Simulation summary

1. beta-gallia (C2/m), arsenic incorporated on the oxygen sublattice, 3-fold Ga-coordinated O site, mean distance 1.87 Å, total magnetic moment 1 μB for q = +2 and 0 μB for q = +1, metastable configuration for q = +2: DD-r2SCAN (remark: one charge is never the lowest (negative U)) mass-weighted atomic displacement between the relaxed +2 and +1 charge states 2.92 amu^½ Å, largest atom displacement on changing charge state, +2/+1 0.16 angstrom
2. α-quartz silicon dioxide, phosphorus incorporated on the oxygen sublattice, N↑ − N↓ equivalent to 1 μB at q = 0 and 0 μB at q = -1: DD-r2SCAN mass-weighted atomic displacement between the relaxed 0 and -1 charge states 1.72 amu^½ Å, largest atom displacement on changing charge state, 0/-1 0.11 angstrom
3. 4H-carborundum, iron at an interstitial site, N↑ − N↓ equivalent to 1 μB at q = -1 and 0 μB at q = -2: r2SCAN mass-weighted atomic displacement between the relaxed -1 and -2 charge states 0.71 amu^½ Å, largest atom displacement on changing charge state, -1/-2 0.06 angstrom
4. near-interfacial oxygen vacancy in the Si2N2O/Si(001) system, 2-coordinated site (all Si) in amorphous Si2N2O, 1.8 Å away from interface 2: HSE06 (remark: one site in one model; a lower state of another sort isn't counted; this method missed its lab check) ΔQ between the relaxed geometries of charge states +2 and +1 3.2 amu^½ Å
5. monoclinic HfO2 (P21/c), N on O's site next to interstitial H, on the O site with 3 Hf neighbours at a mean 2.08 Å, net spin 1 μB at charge +3 and 0 μB at charge +2, in a metastable form at charge +2: DD-r2SCAN (remark: one charge is never the lowest (negative U); it has rearranged away from the named sites; the pair isn't bound at some charges) mass-weighted atomic displacement between the relaxed +3 and +2 charge states 4.70 amu^½ Å, largest atom displacement on changing charge state, +3/+2 0.43 angstrom
6. O vacancy near the SiO2/4H-SiC(11-20) interface, 2-coordinated site (all Si) in amorphous SiO2, 1.7 Å away from interface 2: HSE06 (remark: one site in one model; the defect moves or rebonds away from this site; this method missed its lab check; includes rebonding) ΔQ between the relaxed geometries of charge states +2 and 0 8.3 amu^½ Å
7. monoclinic indium gallium zinc oxide (P2/m), fluorine at an interstitial site, cation-ordered cell, M = 1 μB at charge 0, M = 0 μB at charge -1: HISS mass-weighted atomic displacement between the relaxed 0 and -1 charge states 5.13 amu^½ Å, largest atom displacement on changing charge state, 0/-1 0.61 angstrom
8. β-Si3N4 (P63/m), interstitial Ir, net spin 1 μB at charge -2 and 0 μB at charge -3, in a metastable form at charge -3: r2SCAN (remark: one charge is never the lowest (negative U)) mass-weighted atomic displacement between the relaxed -2 and -3 charge states 0.94 amu^½ Å, largest atom displacement on changing charge state, -2/-3 0.07 angstrom
9. aluminium nitride, hydrogen at an interstitial site, total magnetic moment 0 μB for q = +1 and 1 μB for q = 0, metastable configuration at q = +1: HISS (remark: one charge is never the lowest (negative U)) mass-weighted atomic displacement between the relaxed +1 and 0 charge states 1.91 amu^½ Å, largest atom displacement on changing charge state, +1/0 1.00 angstrom
10. α-aluminium oxide, bromine incorporated on the oxygen sublattice, total magnetic moment 1 μB for q = +2 and 0 μB for q = +1, metastable configuration at q = +2: r2SCAN (remark: one charge is never the lowest (negative U); one charge would lose its carrier to a band) mass-weighted atomic displacement between the relaxed +2 and +1 charge states 1.67 amu^½ Å, largest atom displacement on changing charge state, +2/+1 0.13 angstrom
11. bixbyite indium sesquioxide, lithium incorporated on the indium sublattice, In site type: 6 × O at mean 2.19 Å, spin polarization 1 μB at q = -1 and 0 μB at q = -2: DD-r2SCAN (remark: one charge is never the lowest (negative U)) mass-weighted atomic displacement between the relaxed -1 and -2 charge states 3.19 amu^½ Å, largest atom displacement on changing charge state, -1/-2 0.19 angstrom
12. zinc-blende SiGe (F-43m), interstitial B, an ordered alloy, net spin 0 μB at charge +1 and 1 μB at charge 0, in a metastable form at charge +1: DD-r2SCAN (remark: one charge is never the lowest (negative U)) mass-weighted atomic displacement between the relaxed +1 and 0 charge states 3.15 amu^½ Å, largest atom displacement on changing charge state, +1/0 0.35 angstrom
13. monoclinic hafnium zirconate (Pc), copper incorporated on the hafnium sublattice, total magnetic moment 3 μB for q = +2 and 4 μB for q = +1, metastable configuration at q = +2: r2SCAN (remark: the same atoms are lower as another defect; may be a broken-symmetry spin state; one charge is never the lowest (negative U); the spin is unsure; one charge would lose its carrier to a band) mass-weighted atomic displacement between the relaxed +2 and +1 charge states 1.87 amu^½ Å, largest atom displacement on changing charge state, +2/+1 0.08 angstrom
14. wurtzite GaN (P63mc), Ca on Ga's site, net spin 1 μB at charge 0 and 0 μB at charge -1: HISS mass-weighted atomic displacement between the relaxed 0 and -1 charge states 2.01 amu^½ Å, largest atom displacement on changing charge state, 0/-1 0.13 angstrom
15. cubic carbon (Fd-3m), substitutional aluminum, N↑ − N↓ equivalent to 2 μB at q = +1 and 1 μB at q = 0: DD-r2SCAN mass-weighted atomic displacement between the relaxed +1 and 0 charge states 0.41 amu^½ Å, largest atom displacement on changing charge state, +1/0 0.04 angstrom
16. rutile titania, silver incorporated on the titanium sublattice, total magnetic moment 1 μB for q = 0 and 0 μB for q = -1, metastable configuration at q = 0: r2SCAN (remark: the spin is unsure; depends on the cell's size) mass-weighted atomic displacement between the relaxed 0 and -1 charge states 1.11 amu^½ Å, largest atom displacement on changing charge state, 0/-1 0.10 angstrom
17. elemental silicon, chlorine at an interstitial site complexed with substitutional antimony, total magnetic moment 1 μB for q = +1 and 0 μB for q = 0, metastable configuration at q = 0: DD-r2SCAN (remark: one charge is never the lowest (negative U); the pair isn't bound at some charges) mass-weighted atomic displacement between the relaxed +1 and 0 charge states 6.76 amu^½ Å, largest atom displacement on changing charge state, +1/0 0.91 angstrom
18. oxygen vacancy near the a-Al2O3/a-InGaZn4O7 interface, a-InGaZn4O7 side, 6.7 Å from interface 2, local coordination 1 Ga + 1 In + 1 Zn: HSE06 (remark: one site in one model; the glass itself may hold the carrier; not converged with the cell's size; a lower structure may be missing; this method missed its lab check; includes rebonding) ΔQ between the relaxed geometries of charge states +2 and 0 18.7 amu^½ Å
19. O_i point defect near the interface of a-HfO2 on a-In3GaZn2O8, 0.9 Å into the amorphous HfO2 from interface 1, bonded to 2 Hf + 1 O at charge +1, bonded to 1 Hf + 1 In + 1 Zn at charge -2: HSE06 (remark: one site in one model; a metastable level; this method missed its lab check; includes rebonding) ΔQ between the relaxed geometries of charge states 0 and -1 11.0 amu^½ Å
20. Ga vacancy near the interface of Al2O3 on GaN(0001), 0.8 Å into the GaN from interface 1 (Ga-face (0001) GaN against Al2O3), site bonded to 3 N + 1 O: HSE06 (remark: one site in one model; a metastable level; the defect moves or rebonds away from this site; includes a wider rearrangement of the stack; not converged with the cell's size; a broken-symmetry spin state; this method missed its lab check; includes rebonding) ΔQ between the relaxed geometries of charge states +1 and 0 19.9 amu^½ Å
21. zinc(II) oxide, palladium incorporated on the zinc sublattice, N↑ − N↓ equivalent to 2 μB at q = +2 and 3 μB at q = +1: r2SCAN (remark: one charge would lose its carrier to a band) mass-weighted atomic displacement between the relaxed +2 and +1 charge states 6.70 amu^½ Å, largest atom displacement on changing charge state, +2/+1 0.85 angstrom
22. hexagonal lanthanum(III) oxide, oxygen-site vacancy, 4-fold La-coordinated O site, mean distance 2.39 Å, total magnetic moment 1 μB for q = -1 and 2 μB for q = -2, metastable configuration for q = -1: HSE06 (remark: one charge is never the lowest (negative U); the spin is unsure) mass-weighted atomic displacement between the relaxed -1 and -2 charge states 2.81 amu^½ Å, largest atom displacement on changing charge state, -1/-2 0.19 angstrom